(001) HfTlS2Cl surface (P21/m, #11), 8.4 Å thick layer | MACE-MPA-0 (machine-learned potential) | surface energy γ 0.1 J m-2
wurtsalt ZnZrN2 (P3m1), P substituting for N (6-fold site), 1 in 18 | GW (G0W0 from HSE06) | calculated largest energy gap near the Fermi level 2.793 eV | calculated energy gap between occupied and unoccupied states 2.793 eV
HfBa6O8 (Fm-3m, #225) | HSE | ΔEf -2.9 eV atom⁻¹
IrAu2Zn5 (I4/mmm), (100) surface, 6.0 Å film | SOGGA | density of states N(E) averaged over approximately EF ± 0.2 eV 0.293 states/eV per atom
Ti2CN (P3m1, #156), Sn_{Ti} (site 1 of 6), 1 out of 24 | GGA-PBEsol | density of states N(E) averaged over approximately EF ± 0.4 eV 0.313 states/eV per atom
Sn3Pd2 (P63/mmc, #194) | PET-OMat-S (machine-learned potential) | frequency of the lowest Γ-point optical mode (negative values denote imaginary frequencies) 41.16 cm-1
Zr5Si3 (Fmmm), Ge substituting for Si (9-fold site), 1 in 12 | GGA-PBEsol | density of states N(E) averaged over approximately EF ± 0.4 eV 0.922 states/eV per atom
Ni5Pt2Fe2Mn (C2/m, #12), Pt_{Ni}⁰ (next to 4 Fe, 3 Mn, 4 Ni and 1 Pt), 30-atom supercell, elemental reference states | r²SCAN+rVV10 (remark: doubtful: it includes the strain energy of another functional's geometry) | ΔEf -0.5 eV
(100) Sn4CoMn surface (I422, #97), 6.4 Å thick layer | GGA-PBEsol | density of states N(E) averaged over approximately EF ± 0.2 eV 0.604 states/eV per atom | spin polarisation in the vicinity of the Fermi level -41.90 % | largest atomic spin magnetic moment 2.986 μ_B
GeGaSbSe (P3m1), sheet, 2 layers | HSE12 | calculated smallest valence-to-conduction band gap at the same k-point 1.380 eV | mh* (harmonic average over directions) 0.153 m_e
(11-20) NaK4At5 surface (R-3m, #166), 7.5 Å thick layer | r²SCAN | ionization potential (IP) 5.2 eV
MgCaSrAsSb (Cmc21, #36) | GGA-PBEsol | atomic volume 29 A^3/atom
AlPtCa, thin film exposing the (10-10) face, roughly 12 angstroms thick, using the ordered phase's crystallographic axes, outermost calcium atoms replaced by strontium | GGA-PBEsol | nearest-neighbor distance averaged over all atoms 2.689 Å | thickness d from the bottommost to the topmost atom 11.35 Å | first-neighbor distance from a substitutional site to the film's host atoms 3.035 Å
ZnHgMg2S4 (I-42m, #121) | GGA-PBEsol | compression modulus 63 GPa
Hf5Si3 (P63/mcm, #193), In_{Hf} (15-fold site), 1 out of 20 | r²SCAN | density of states N(E) averaged over approximately EF ± 0.4 eV 0.474 states/eV per atom
Sn4Au3CuSr2 (P1, #1) | SevenNet-0 (machine-learned potential) | compression modulus 55 GPa